Computed values

r²SCAN gives Pb$_2$Se$_2$VO$_8$Cl (P2$_1$) a direction-averaged hole mass m$_h$ (harmonic mean) of 3.638 m_e.

GGA-PBE predicts that Ag$_3$IBr$_2$ (P-3m1) has a direction-averaged hole mass m$_h$ (harmonic mean) of 0.518 m_e, a Hill-averaged shear modulus G$_H$ of 9.00 GPa, a Hill Young's modulus E$_H$ of 24.98 GPa, a C$_{11}$ of 49.62 GPa and a C$_{12}$ of 31.56 GPa.

r²SCAN predicts that CaCdZn2O4 (Amm2) has a direction-averaged hole mass m$_h$ (harmonic mean) of 0.737 m_e.

optB88-vdW gives GaBAs2 (P-4m2) a direction-averaged hole mass m$_h$ (harmonic mean) of 0.132 m_e.

rSCAN predicts that potassium strontium vanadate (Pnma) (biaxially strained by +1.5% in the (100) plane) has a direction-averaged hole mass m$_h$ (harmonic mean) of 2.440 m_e.

GGA-PBEsol predicts that NaCuCl$_2$ (sodium copper chloride) (Amm2) has a direction-averaged hole mass m$_h$ (harmonic mean) of 1.753 m_e.

LDA+SOC predicts that MgHgBr$_4$ (magnesium mercury bromide) (P-4m2) has a direction-averaged hole mass m$_h$ (harmonic mean) of 0.898 m_e.

GGA-PBE predicts that GeSi$_7$C$_8$ (P3m1) (-1.5% uniaxial strain parallel to [0001]) has a direction-averaged hole mass m$_h$ (harmonic mean) of 0.688 m_e, a strain energy of 3.956 meV atom⁻¹ and a σ (uniaxial, tension positive) of -7.840 GPa.